Calculated properties

According to mTASK, BaAgBiS3 (space group P2_1/m) has a me* of 0.48 m₀.
At the DFT (r2SCAN) level, ordered Sn0.5Ge0.125Si0.375 (space group Cm) (remark: doubtful) shows a me* of 0.05 m₀.
According to DFT (PBEsol), Ag2CdZrSe2Te2 (space group Fmm2) (remark: doubtful) has a me* of 0.82 m₀.
According to DFT (r2SCAN), Li3PSe4 (space group I-42m) (remark: doubtful) has a me* of 1.09 m₀.
At the HSEsol level, ordered Cd0.4Mg0.6S0.6Se0.4 (space group Imm2) shows a me* of 0.20 m₀.
At the OFR2 level, Ti2N2O (space group I4/mmm) (remark: doubtful) shows a me* of 0.28 m₀.
At the DFT (r2SCAN) level, Sr3CaCl8 (space group Pm-3m) shows a me* of 0.59 m₀.
According to WC, SrAg2Te2 (space group P-3m1) has a me* of 0.10 m₀.